- Rb₃YTh₂Te₆ (rubidium yttrium thorium telluride) (#12): r2SCAN+rVV10 rubidium 4p occupation number per atom 6.0, Rb 4p-band center vs. EF (occupied states) -12.93 eV, yttrium 4d occupation number per atom 2.0, thorium 6d occupation number per atom 2.7, thorium 5f occupation number per atom 0.5, Th 5f-band center vs. EF (occupied states) -2.79 eV
- Zr-V-Bi compound Zr₆VBi₂ (#189): r²SCAN heat of formation -0.3 eV atom⁻¹
- Hf-Ta-Nb compound HfTaNb₃ (#63): r²SCAN colour parameter L* 74, redness (a*) 10, colour coordinate b* -1, colour coordinate C* (CIELAB) 10
- Am2O2Cl (P-3m1): r²SCAN optical reflectivity R at 450 nm 17 %, optical reflectivity R at 550 nm 16 %, optical reflectivity R at 633 nm 15 %, optical reflectivity R at 650 nm 15 %
- Sc-Ga-Al compound Sc₆Ga₂Al (#189): r²SCAN imaginary part of the interband dielectric function at 3 eV 9.6, imaginary part of the interband dielectric function at 5 eV 5.7
- Y₂ScTe (yttrium scandium telluride) (#38): r2SCAN+rVV10 stiffness coefficient c11 103 GPa, stiffness coefficient c12 48.0 GPa, stiffness coefficient c13 40.0 GPa, stiffness coefficient c22 97.6 GPa, stiffness coefficient c23 20.9 GPa, stiffness coefficient c33 127 GPa
- K4Ac3PuTe8 (R-3m): r2SCAN+rVV10 Vzz(Ac) 5.63 ×10²¹ V/m², EFG asymmetry parameter η at the Ac site 0.42
- W-Mo compound W₆Mo (#148): r²SCAN (remark: metallic, and in good metals electrons carry most of the heat) B/G 2.00, longitudinal wave speed cL 5.40 km/s, transverse wave speed cT 2.96 km/s, mean sound velocity vm 3.30 km/s, θD 391 K, lower limit of lattice thermal conductivity 1.0 W m⁻¹ K⁻¹